Computed values

transition-state theory on optB88-vdW//r2SCAN+rVV10 (no better than guessing on published processes) predicts that the initial uptake of (2,4-dimethylpentadienyl)(ethylcyclopentadienyl)ruthenium after the inhibitor aniline (100 Pa; a layer with a one-molecule gap in each cell wherever it stays) on Ru(0001) (bare) versus SiOCH, represented by methylated amorphous SiO2 with 2.8 Si–CH3 and 1.4 OH per nm² (p_precursor = 10 Pa) (remark: r2SCAN+rVV10 missed its lab check on sticking probabilities; first steps on ideal surfaces, not a film's selectivity; one patch of a glass that a learned potential made; the slab may have a lower form; this approach missed its lab check on selectivity; uptake on Ru(0001) may be too high; uptake on SiOCH is rough) has a decadic logarithm of the uptake rate ratio r(Ru(0001))/r(SiOCH) at 250 °C of 7.7 and a decadic logarithm of the uptake rate ratio r(Ru(0001))/r(SiOCH) at 350 °C of 6.8.